First-principles data

| formula | space group | case | theory | remark | result |
|---|---|---|---|---|---|
| Sn3Te2Se4 | - | sheet | r²SCAN | - | average nearest-neighbor distance 2.757 Å; geometric thickness (center to center of the outermost atoms) 3.567 Å; unit-cell edge length a 3.947 Å; lattice constant b 20.39 Å; mean Te–neighbor distance (3 nearest neighbors) 2.924 Å |
| monoclinic lead zinc sulfide (PbZnS2) | Cm, monoclinic | (010) surface plane, 5.7-Å-thick slab | PBEsol | doubtful: the cells may differ in a second way, such as a distortion that only some of them made, so their differences needn't come from the stated change | average nearest-neighbor distance 2.301 Å; z_max − z_min of the slab's atomic positions 4.085 Å; shortest interatomic contact 2.113 Å |
| orthorhombic GaAl4P3As2 | Imm2, orthorhombic | (100) surface plane, 7.9-Å-thick slab | PBE | - | average nearest-neighbor distance 2.373 Å; z_max − z_min of the slab's atomic positions 6.611 Å; shortest interatomic contact 2.335 Å |
| ZnSe | - | (110) film, about 12 Å thick, with O for the outermost Se | PBEsol | - | average nearest-neighbor distance 2.207 Å; geometric thickness (center to center of the outermost atoms) 8.675 Å; substituent–host nearest-neighbor distance in the film 1.936 Å |
| hcp Cd | - | (10-10) surface plane, 7.6-Å-thick slab | PBEsol | - | average nearest-neighbor distance 2.933 Å; z_max − z_min of the slab's atomic positions 5.490 Å; shortest interatomic contact 2.933 Å |
| orthorhombic titanium oxide (TiO2) | Pnma, orthorhombic | (001) surface plane, 13.6-Å-thick slab | PBE | - | average nearest-neighbor distance 1.855 Å; z_max − z_min of the slab's atomic positions 12.29 Å; shortest interatomic contact 1.798 Å |
| tetragonal lithium scandium indium oxide (Li2ScInO4) | I-4m2, tetragonal | (100) surface plane, 8.5-Å-thick slab | PBEsol | - | average nearest-neighbor distance 2.091 Å; z_max − z_min of the slab's atomic positions 6.679 Å; shortest interatomic contact 2.002 Å |
| orthorhombic MnFe2 intermetallic | Cmmm, orthorhombic | (010) surface plane, 8.0-Å-thick slab | PBE | - | average nearest-neighbor distance 2.397 Å; z_max − z_min of the slab's atomic positions 6.005 Å; shortest interatomic contact 2.305 Å |
| orthorhombic NbPt2 intermetallic | Immm, orthorhombic | (010) surface plane, 8.0-Å-thick slab | PBE | - | average nearest-neighbor distance 2.756 Å; z_max − z_min of the slab's atomic positions 5.963 Å; shortest interatomic contact 2.721 Å |
| SnGe4Se2Te3 | Cm | (010) surface, 8.2 Å film | PBEsol | - | average nearest-neighbor distance 2.696 Å; z_max − z_min of the slab's atomic positions 6.680 Å; shortest interatomic contact 2.566 Å |
| rhombohedral Sb2Te3 | R-3m, rhombohedral | sheet, layer count 1 | PBE+D3(BJ) | - | average nearest-neighbor distance 3.024 Å; geometric thickness (center to center of the outermost atoms) 7.407 Å; unit-cell edge length a 4.240 Å |
| monoclinic W2MoS4Se2 | Cm, monoclinic | sheet, 2-layer | PBE+D3(BJ) | - | average nearest-neighbor distance 2.432 Å; geometric thickness (center to center of the outermost atoms) 9.475 Å; average spacing between neighboring layers 6.164 Å |
| rhombohedral ordered Mg0.25Zn0.75O | R-3m, rhombohedral | (11-20) surface plane, 6.1-Å-thick slab | PBE | - | average nearest-neighbor distance 2.007 Å; z_max − z_min of the slab's atomic positions 4.504 Å; shortest interatomic contact 1.996 Å |
| MnBi | P63/mmc | (10-10) surface, 11.2 Å film | PBE | - | average nearest-neighbor distance 2.824 Å; z_max − z_min of the slab's atomic positions 9.944 Å; shortest interatomic contact 2.762 Å |
| zinc-blende AlAs | F-43m | (110) surface, 8.0 Å film | r²SCAN | - | average nearest-neighbor distance 2.429 Å; z_max − z_min of the slab's atomic positions 6.477 Å; shortest interatomic contact 2.419 Å |
| Ta3CN2 | Amm2 | (010) surface, 9.2 Å film | PBEsol | - | average nearest-neighbor distance 2.042 Å; z_max − z_min of the slab's atomic positions 8.165 Å; shortest interatomic contact 1.972 Å |
| Fe3NiP2 | Pmn21 | (100) surface, 5.3 Å film | PBEsol | - | average nearest-neighbor distance 2.208 Å; z_max − z_min of the slab's atomic positions 3.891 Å; shortest interatomic contact 2.172 Å |
| monoclinic silver aluminum chloride (AgAlCl4) | C2/m, monoclinic | sheet, 4-layer | PBE+D3(BJ) | - | average nearest-neighbor distance 2.390 Å; geometric thickness (center to center of the outermost atoms) 19.77 Å; average spacing between neighboring layers 5.670 Å |
| cubic gallium antimonide (GaSb) | Pa-3, cubic | (001) surface plane, 3.8-Å-thick slab | PBE | - | average nearest-neighbor distance 2.645 Å; z_max − z_min of the slab's atomic positions 2.542 Å; shortest interatomic contact 2.645 Å |
| MoN | P63/mmc | (11-20) surface, 4.2 Å film | PBEsol | - | average nearest-neighbor distance 2.057 Å; z_max − z_min of the slab's atomic positions 2.703 Å; shortest interatomic contact 2.031 Å |
| rhombohedral bismuth selenide (Bi3Se4) | R-3m, rhombohedral | sheet, 2-layer | PBE+D3(BJ) | - | average nearest-neighbor distance 2.904 Å; geometric thickness (center to center of the outermost atoms) 22.48 Å; average spacing between neighboring layers 12.47 Å |
| rhombohedral ordered AlP0.6As0.4 | R3m, rhombohedral | (11-20) surface plane, 5.9-Å-thick slab | PBE | - | average nearest-neighbor distance 2.386 Å; z_max − z_min of the slab's atomic positions 4.546 Å; shortest interatomic contact 2.333 Å |
| ZrTiN2Cl2 | Pmm2 | sheet, 3 layers | PBE+D3(BJ) | - | average nearest-neighbor distance 2.210 Å; geometric thickness (center to center of the outermost atoms) 21.34 Å; average spacing between neighboring layers 7.941 Å |
| rutile RuO2 | - | (001) surface plane, 4.6-Å-thick slab | r²SCAN | - | average nearest-neighbor distance 1.870 Å; z_max − z_min of the slab's atomic positions 2.961 Å; shortest interatomic contact 1.849 Å |